HSE06 ΔSCF run on amorphous HfO2 on amorphous Al2O3, Hf atom (bonded to 6 O at 2.05 to 2.26 Å; 2.6 Å from the defect's centre; 3.4 Å into the amorphous HfO2 from the interface) at an O vacancy (charge 0; 5.1 Å into the amorphous HfO2 from the interface) in a stack (remark: atoms' shifts narrowly missed their lab check; one small model of the interface; the frozen core made Hf's shifts 21% too large in test molecules) finished: core-level shift (CLS) of Hf 4f from its mean binding energy inside the pristine (defect-free) amorphous HfO2 = -0.42 eV
r²SCAN ΔSCF run on m-HfO2, F–Ba complex (F_O–Ba_Hf), charge -1, on the O site with 3 Hf at 2.04 to 2.14 Å, atom: Hf with 6 O at 2.04 to 2.21 Å and 1 F at 2.05 Å, 2.1 Å from the defect (remark: such values missed their lab check, which had only other elements; the frozen core may make Hf's shifts 10 to 20% too large) finished: Hf 4f core-electron binding energy shift (ΔCEBE) relative to the pristine lattice = 0.13 eV, initial-state component of the hafnium 4f XPS chemical shift, referenced to the defect-free host = 0.10 eV, core-hole screening component of the hafnium 4f XPS chemical shift vs. the defect-free crystal = 0.03 eV
LAK ΔSCF on r²SCAN geometries run on monoclinic HfO2(010) between TiN(001) electrodes, Hf atom (bonded to 6 O at 2.04 to 2.37 Å and 1 N at 2.63 Å; 2.3 Å from the defect's centre; 2.7 Å into the monoclinic HfO2(010) from the electrode's outer plane) at an O vacancy (2.2 Å into the monoclinic HfO2(010) from the electrode's outer plane) in a stack (remark: atoms' shifts narrowly missed their lab check; one small model of the interface; the stack has a lower, rebuilt form; without the defect, a final state screened by an electron from the metal, up to 1 eV under the poorly screened one; a final state screened by an electron from the metal, up to 1 eV under the poorly screened one; the frozen core made Hf's shifts 21% too large in test molecules) finished: Hf 4f core-level shift relative to the same atom in the defect-free structure = -0.44 eV
PBEsol ΔSCF on HSE06 geometries run on a-HfO2/a-InGaZnO4 stack, Hf atom (bonded to 5 O at 1.94 to 2.12 Å; 2.4 Å from the defect's centre; 1.2 Å into the amorphous HfO2 from the interface) at an O vacancy (charge +2; 1.8 Å into the amorphous HfO2 from the interface) in a stack (remark: atoms' shifts narrowly missed their lab check; one small model of the interface; the frozen core made Hf's shifts 21% too large in test molecules) finished: Hf 4f core-level shift relative to the same atom in the defect-free structure = 0.51 eV, initial-state contribution to the Hf 4f core-level shift relative to the same atom without the defect = 0.48 eV, final-state (screening) contribution to the Hf 4f binding energy shift relative to the same atom in the defect-free structure = 0.03 eV
PBEsol ΔSCF on HSE06 geometries run on a-HfO2/a-InGaZn4O7 stack, Hf atom (bonded to 5 O at 1.98 to 2.05 Å; 2.9 Å from the defect's centre; 1.2 Å into the amorphous HfO2 from the interface) at an O vacancy with added 2 H (charge +4; 1.0 Å into the amorphous InGaZn4O7 from the interface) in a stack (remark: atoms' shifts narrowly missed their lab check; one small model of the interface; includes a wider rearrangement of the stack; the passivant doesn't stay bonded at the defect; the frozen core made Hf's shifts 21% too large in test molecules) finished: core-level shift (CLS) of Hf 4f from its mean binding energy inside the pristine (defect-free) amorphous HfO2 = 0.14 eV, Hf 4f binding energy shift due to initial-state effects, relative to the line averaged over the interior of the amorphous HfO2 before the defect is introduced = 0.06 eV, Hf 4f binding energy shift arising from final-state effects, relative to the average line inside the amorphous HfO2 in the absence of the defect = 0.08 eV
HSE06 ΔSCF run on amorphous HfO2 on amorphous SiO2, Hf atom (bonded to 7 O at 2.04 to 2.33 Å; 3.3 Å from the defect's centre; 0.2 Å into the amorphous HfO2 from the interface) at interstitial O (charge 0; 2.2 Å into the amorphous SiO2 from the interface) in a stack (remark: atoms' shifts narrowly missed their lab check; one small model of the interface; the frozen core made Hf's shifts 21% too large in test molecules) finished: Hf 4f core-level shift relative to the same atom in the defect-free structure = 0.15 eV
PBEsol ΔSCF on HSE06 geometries run on HfO2 on Si(110) with an interfacial SiO2 layer, Hf atom (bonded to 5 O at 1.87 to 2.10 Å; 3.6 Å from the defect's centre; 4.0 Å into the amorphous HfO2 from the SiO2/HfO2 interface nearest the channel's lower face) at interstitial H (charge +1; 2.4 Å into the amorphous HfO2 from the SiO2/HfO2 interface nearest the channel's lower face) in a stack (remark: atoms' shifts narrowly missed their lab check; one small model of the interface; a final state kept from drawing electrons into an empty level; the frozen core made Hf's shifts 21% too large in test molecules) finished: core-level shift (CLS) of Hf 4f from its mean binding energy inside the pristine (defect-free) amorphous HfO2 = -0.29 eV, Hf 4f binding energy shift due to initial-state effects, relative to the line averaged over the interior of the amorphous HfO2 before the defect is introduced = -0.38 eV, Hf 4f binding energy shift arising from final-state effects, relative to the average line inside the amorphous HfO2 in the absence of the defect = 0.09 eV
r²SCAN ΔSCF run on monoclinic HfO2(010) sandwiched between Mo(110) electrodes with 5.6 additional O atoms/nm², Hf atom (bonded to 6 O at 2.04 to 2.23 Å; 2.1 Å from the defect's centre; 3.2 Å into the monoclinic HfO2(010) from the electrode's outer plane) at an O vacancy (4.4 Å into the monoclinic HfO2(010) from the electrode's outer plane) in a stack (remark: atoms' shifts narrowly missed their lab check; one small model of the interface; the shift's zero is unsure by a few tenths of an eV; the frozen core made Hf's shifts 21% too large in test molecules) finished: binding-energy shift of the Hf 4f photoelectron line from its mean position in defect-free m-HfO2(010) at 3–5.5 Å from the metal = -1.00 eV
r²SCAN ΔSCF on HSE06 geometries run on orthorhombic Hf0.5Zr0.5O2(100) on amorphous SiO2, Hf atom (bonded to 7 O at 1.98 to 2.68 Å and 1 H at 2.04 Å; bonded to the added H; 0.8 Å into the orthorhombic Hf0.5Zr0.5O2 from the interface) at an O vacancy with added H (charge +1; 0.8 Å into the orthorhombic Hf0.5Zr0.5O2 from the interface) in a stack (remark: atoms' shifts narrowly missed their lab check; one small model of the interface; the alloy is an ordered stand-in; the frozen core made Hf's shifts 21% too large in test molecules) finished: ΔEB(Hf 4f) relative to the mean defect-free o-Hf0.5Zr0.5O2 line = 0.67 eV
r²SCAN ΔSCF on HSE06 geometries run on HfO2-on-GaN heterostructure with (0001) substrate orientation, Hf atom (bonded to 4 O at 2.04 to 2.15 Å and 2 N at 2.37 to 2.41 Å; 3.1 Å from the defect's centre; 0.9 Å into the amorphous HfO2 from the interface at the N face (000-1) of GaN) at an N dangling bond (backed by three Ga) (charge 0; spin moment 1 μB; 1.2 Å into the GaN from the interface at the N face (000-1) of GaN) in a stack (remark: atoms' shifts narrowly missed their lab check; one small model of the interface; the mean of any spin-split line; the frozen core made Hf's shifts 21% too large in test molecules) finished: Hf 4f core-level shift relative to the same atom in the defect-free structure = -0.03 eV
PBEsol ΔSCF on r²SCAN geometries run on bixbyite In2O3 (Ia-3), F–Hf complex (F_i–Hf_In), charge 0, on the In site with 6 O at 2.13 to 2.23 Å, atom: Hf with 6 O at 2.06 to 2.19 Å and 1 F at 2.10 Å, part of the defect (remark: such values missed their lab check, which had only other elements; the frozen core may make Hf's shifts 10 to 20% too large) finished: Hf 4f core-level binding energy shift relative to substitutional Hf on the In site in charge state +1 = -0.33 eV
HSE06 ΔSCF on HSE06+D3(BJ) geometries run on amorphous HfO2 on monolayer WS2, Hf atom (bonded to 6 O at 1.96 to 2.30 Å; 1.9 Å from the defect's centre; 2.2 Å into the amorphous HfO2 from the interface) at an O vacancy (charge +2; 1.1 Å into the amorphous HfO2 from the interface) in a stack (remark: atoms' shifts narrowly missed their lab check; one small model of the interface; atoms move off their sites; the defect has rebonded away from its first site; the frozen core made Hf's shifts 21% too large in test molecules) finished: Hf 4f core-level shift relative to the same atom in the defect-free structure = 0.98 eV
PBEsol ΔSCF on HSE06 geometries run on amorphous HfO2 on amorphous InGa3Zn2O8, Hf atom (bonded to 6 O at 2.04 to 2.21 Å; 4.6 Å from the defect's centre; 0.1 Å into the amorphous InGa3Zn2O8 from the interface) at an O vacancy with added N (charge +5; 0.3 Å into the amorphous InGa3Zn2O8 from the interface) in a stack (remark: atoms' shifts narrowly missed their lab check; one small model of the interface; includes a wider rearrangement of the stack; atoms move off their sites; the frozen core made Hf's shifts 21% too large in test molecules) finished: Hf 4f core-level shift relative to the same atom in the defect-free structure = 1.01 eV, initial-state contribution to the Hf 4f core-level shift relative to the same atom without the defect = 1.06 eV, final-state (screening) contribution to the Hf 4f binding energy shift relative to the same atom in the defect-free structure = -0.05 eV
HSE06 ΔSCF on r²SCAN geometries run on HfZrO4 (Pc), W on Hf's site next to a vacancy of O, polar orthorhombic phase, Hf and Zr in alternate (001) planes, charge +2, on the O site with 2 Hf at 2.13 to 2.25 Å and 2 Zr at 2.13 to 2.26 Å, atom: Hf with 6 O at 2.01 to 2.22 Å, 2.4 Å from the defect (remark: such values missed their lab check, which had only other elements; the ground state's spin is unsure; the frozen core may make Hf's shifts 10 to 20% too large) finished: Hf 4f core-electron binding energy shift (ΔCEBE) relative to the pristine lattice = 0.01 eV